Calculated properties

When the reaction OH* + ethanedithiol → C2H5S2* + H2O (ethanedithiol = 1,2-ethanedithiol) on a-SiO₂ with a surface OH coverage of 4.1 per nm² (1.45 nm² cell, gas at 10 Pa) is calculated with transition-state theory on HSE06-D3(BJ)//r²SCAN+rVV10 (remark: r2SCAN+rVV10 missed its lab check on sticking probabilities; one patch of a glass that a learned potential made; the slab has a lower form), the log10 of the site-normalised net rate (s⁻¹) at 150 °C, parallel reactions not considered is -10.8, the log10 of the site-normalised net rate (s⁻¹) at 250 °C, parallel reactions not considered is -9.1, the log10 of the site-normalised net rate (s⁻¹) at 350 °C, parallel reactions not considered is -8.0 and the log10 of the site-normalised net rate (s⁻¹) at 450 °C, parallel reactions not considered is -7.1. When the reaction O-H* + Ru(PhEt)(Et-chd) → O-Ru(PhEt)(Et-chd·H)* (Ru(PhEt)(Et-chd) = (1-ethyl-1,4-cyclohexadiene)(ethylbenzene)ruthenium) on β-Si₃N₄(0001) with mixed OH/NH termination (6.0 and 6.0 groups per nm², respectively) (1.50 nm² cell, gas at 10 Pa) is calculated with transition-state theory on rev-vdW-DF2//r²SCAN+rVV10 (remark: this method missed its lab check on sticking probabilities; a lower path may exist; the product can fall back, so it assumes a further step that takes 1 s; the slab has a lower form), the log10 of the site-normalised net rate (s⁻¹) at 150 °C, parallel reactions not considered is -15.4, the log10 of the site-normalised net rate (s⁻¹) at 250 °C, parallel reactions not considered is -15.5, the log10 of the site-normalised net rate (s⁻¹) at 350 °C, parallel reactions not considered is -15.6 and the log10 of the site-normalised net rate (s⁻¹) at 450 °C, parallel reactions not considered is -15.7.